First-principles data

compound  case  functional  remark  effective correlation energy U [eV]
molecule of O₂ occupying an interstice of a low-density amorphous InGaZnO₄ network (mass density 5.24 g/cm³)  at the edge of a void, where it stays an S = 1 O₂ molecule at net charge 0, neither O attached to a metal atom  DD-PBE0  a learned potential made the glass; not checked against measurements, and a related check on crystals missed; one site in one model  -0.05